With r2SCAN meta-GGA, we obtain for Sc2Al3 (Fdd2) a net moment of 0.00 μB per atom.

Calculations on Ba3Sr4O7 (Immm) with r2SCAN meta-GGA yield a net moment of 0.00 μB per atom.